DFT results

| Compound | Symmetry | Method | DOS within ~0.4 eV of E_F [states/eV per atom] |
|---|---|---|---|
| Na2ZnTaO4 | P-6m2, No. 187 | PBE | 0.129 |